We ran r²SCAN+rVV10 on Hf5Ge3(10-10) (P63/mcm)/CdP2(100) (Pna21) and found that its shortest distance across is 2.57 Å and its interface dipole is 0.246 eV.